{"formula": "product-side complex in the gas-phase protolytic ligand exchange WCl5 + N2H4 → W(NH2NH)Cl4 + HCl", "case": "in the doublet electronic state", "xc": "ωB97X-D3(BJ)", "r_W–Cl (bond cleaved in the reaction) [Å]": 4.51, "MBO(W–Cl) for the bond broken during the reaction": 0.00, "r_H–N (bond cleaved in the reaction) [Å]": 1.93, "MBO(H–N) for the bond broken during the reaction": 0.04, "W–N distance (bond formed in the reaction) [Å]": 2.01, "tungsten-nitrogen bond order from Mayer analysis for the bond that the reaction forms": 1.50}
{"formula": "activated complex in the gas-phase protolytic reaction WCl5 + CH3CH(CH3)OH → W(CH3CH(CH3)O)Cl4 + HCl", "case": "S = 1/2 pathway", "xc": "ωB97X-D3(BJ)", "breaking W–Cl bond length [Å]": 2.61, "Mayer bond order of the breaking W–Cl bond": 0.49, "breaking H–O bond length [Å]": 1.34, "Mayer bond order of the breaking H–O bond": 0.27, "incipient W–O bond distance [Å]": 1.94, "BO_Mayer(W–O) of the forming bond": 0.86}
{"formula": "activated complex in the gas-phase protolytic reaction WCl5 + (CH3)2NNH2 → W(CH3N(CH3)NH)Cl4 + HCl", "case": "S = 1/2 pathway", "xc": "ωB97X-D3(BJ)", "breaking W–Cl bond length [Å]": 2.68, "Mayer bond order of the breaking W–Cl bond": 0.48, "breaking H–N bond length [Å]": 1.38, "Mayer bond order of the breaking H–N bond": 0.26, "incipient W–N bond distance [Å]": 2.10, "BO_Mayer(W–N) of the forming bond": 1.28}
{"formula": "product complex of the gas-phase reaction WCl5 + Si(OCH3)(OSiH3)3 → W(OSi(OSiH3)3)Cl4 + CH3Cl", "case": "doublet; second reactant: a molecular model of a methoxy group; surface modeled: silica", "xc": "ωB97X-D3(BJ)", "r_W–Cl (bond cleaved in the reaction) [Å]": 2.67, "MBO(W–Cl) for the bond broken during the reaction": 0.37, "r_C–O (bond cleaved in the reaction) [Å]": 3.08, "MBO(C–O) for the bond broken during the reaction": 0.00, "W–O distance (bond formed in the reaction) [Å]": 1.83, "tungsten-oxygen bond order from Mayer analysis for the bond that the reaction forms": 1.17}
{"formula": "pre-reaction complex in the gas-phase reaction of WCl5 with Si(NH2)4 to give W(NHSi(NH2)3)Cl4 and HCl", "case": "doublet; second reactant: a molecular model of an amino group; surface modeled: silicon nitride", "xc": "ωB97X-D3(BJ)", "r_W–Cl (bond cleaved in the reaction) [Å]": 2.28, "MBO(W–Cl) for the bond broken during the reaction": 1.14, "r_H–N (bond cleaved in the reaction) [Å]": 1.02, "MBO(H–N) for the bond broken during the reaction": 0.91, "W–N distance (bond formed in the reaction) [Å]": 2.25, "tungsten-nitrogen bond order from Mayer analysis for the bond that the reaction forms": 0.52}
{"formula": "gas-phase reaction WCl5 + cyclo[CH2SiH2CH2SiH2] → W(CH2SiH2CH2SiH2Cl)Cl4", "case": "second reactant: a molecular model of a carbosilane ring of two Si; surface modeled: a low-k organosilicate", "xc": "ωB97X-D3(BJ)", "d(W–Cl) of the broken bond in the product [Å]": 6.50, "Mayer bond order of the broken W-Cl bond in the product": 0.00, "d(W–C) of the new bond in the product [Å]": 2.03, "product Mayer bond order for the newly created W–C bond": 1.12, "d(Si–Cl) of the new bond in the product [Å]": 2.06, "product Mayer bond order for the newly created Si–Cl bond": 1.12}
{"formula": "the transition state of the gas-phase reaction WCl5 + SiH3NHSiH3 → W(N(SiH3)2)Cl4 + HCl", "case": "doublet path; second reactant: a molecular model of an imide bridge; surface modeled: silicon nitride", "xc": "ωB97X-V", "breaking W–Cl bond length [Å]": 2.71, "Mayer bond order of the breaking W–Cl bond": 0.45, "breaking H–N bond length [Å]": 1.47, "Mayer bond order of the breaking H–N bond": 0.23, "incipient W–N bond distance [Å]": 2.03, "BO_Mayer(W–N) of the forming bond": 0.85}
{"formula": "complex formed between WCl5 and Si(NH2)4 in the gas phase before they react to yield W(NH2)Cl4 and SiCl(NH2)3", "case": "doublet; second reactant: a molecular model of an amino group; surface modeled: silicon nitride", "xc": "ωB97X-D3(BJ)", "r_W–Cl (bond cleaved in the reaction) [Å]": 2.34, "MBO(W–Cl) for the bond broken during the reaction": 1.02, "r_Si–N (bond cleaved in the reaction) [Å]": 1.81, "MBO(Si–N) for the bond broken during the reaction": 0.86, "W–N distance (bond formed in the reaction) [Å]": 2.25, "tungsten-nitrogen bond order from Mayer analysis for the bond that the reaction forms": 0.52}
{"formula": "WO2(CH3)Cl···Al(CH3)2Cl product complex formed by gas-phase ligand exchange between WO2Cl2 and Al(CH3)3", "case": "spin singlet", "xc": "ωB97X-D3(BJ)", "r_W–Cl (bond cleaved in the reaction) [Å]": 2.53, "MBO(W–Cl) for the bond broken during the reaction": 0.55, "r_Al–C (bond cleaved in the reaction) [Å]": 4.45, "MBO(Al–C) for the bond broken during the reaction": 0.00, "W–C distance (bond formed in the reaction) [Å]": 2.11, "tungsten-carbon bond order from Mayer analysis for the bond that the reaction forms": 1.07}